Compound	Functional	Remark	Result	experiment
tetragonal ZrO2 (100) on a SrBi2O4 (100) substrate	r²SCAN+rVV10	-	work of separation W_sep 0.908 J m-2; smallest cross-interface atomic separation 2.24 Å; interface dipole 0.822 eV	-
Cmcm V2B3(010) on I4/m Ta4N5(001)	r²SCAN+rVV10	-	work of separation W_sep 6.15 J m-2; smallest cross-interface atomic separation 2.00 Å; CPD 1.19 eV	-
Pt2Si (112) on a SiGe (110) substrate	r²SCAN+rVV10	this method failed a lab check: work of separation	work of separation W_sep 2.76 J m-2	-
SrSn (010) on a Ru (10-10) substrate	r²SCAN+rVV10	-	work of separation W_sep 2.15 J m-2; smallest cross-interface atomic separation 2.75 Å; CPD -2.75 eV	-
AlN (11-20) on a ZnO (11-20) substrate, fit 2	r²SCAN+rVV10	-	work of separation W_sep 3.96 J m-2; smallest cross-interface atomic separation 1.83 Å; interface dipole -0.00796 eV	-
P-4m2 AlInAs2(112) [zincblende (110)] on Pmc21 AlInN2(100) [wurtzite (11-20)]	r²SCAN+rVV10	-	work of separation W_sep 1.42 J m-2; smallest cross-interface atomic separation 1.86 Å; interface dipole 0.638 eV	-
MgTi2O5 (001) on a MgTiO3 (10-14) substrate, fit 3	r²SCAN+rVV10	-	work of separation W_sep 1.04 J m-2; smallest cross-interface atomic separation 1.92 Å; interface dipole -1.27 eV	-
Na (111) on a Nb3Te (110) substrate, fit 4	r²SCAN+rVV10	-	work of separation W_sep 1.27 J m-2; smallest cross-interface atomic separation 3.12 Å; CPD -0.884 eV	-
RbCl (110) on a SiGe (110) substrate	r²SCAN+rVV10	-	work of separation W_sep 0.375 J m-2; smallest cross-interface atomic separation 2.20 Å; interface dipole -1.97 eV	-
Hf (0001) on a SrBiO3 (10-1) substrate	r²SCAN+rVV10	this method failed a lab check: work of separation	work of separation W_sep 5.02 J m-2	-
Al2O3 (01−12) (corundum structure) with a Cr (110) overlayer	r²SCAN+rVV10	this method failed a lab check: a work of adhesion's change between two substrates	work of separation W_sep 1.85 J m-2; Wad (capped at 2γ_metal) 1.85 J m-2; equilibrium contact angle 114 deg	Cr on Al2O3: work of adhesion = 2.02 J/m² (single crystal, (0001) face, liquid metal)
GeAsSe (001) on a SrO (100) substrate	r²SCAN+rVV10	-	work of separation W_sep 0.352 J m-2; smallest cross-interface atomic separation 3.30 Å; interface dipole 0.433 eV	-
LaRh (010) on a cubic CdS (100) substrate, fit 2	r²SCAN+rVV10	this method failed a lab check: work of separation	work of separation W_sep 2.35 J m-2	-
P63/mmc Tc(10-10) on Fm-3m TiN(100)	r²SCAN+rVV10	-	work of separation W_sep 2.49 J m-2; smallest cross-interface atomic separation 2.11 Å; CPD 1.84 eV	-
HgCdTe2 (100) [zincblende (110)] on a CeO2 (110) substrate	r²SCAN+rVV10	-	work of separation W_sep 0.545 J m-2; smallest cross-interface atomic separation 2.22 Å; interface dipole 1.79 eV	-
NaYS2 (0001) on a RbYS2 (0001) substrate	r²SCAN+rVV10	-	work of separation W_sep 1.11 J m-2; smallest cross-interface atomic separation 3.06 Å; interface dipole 1.70 eV	-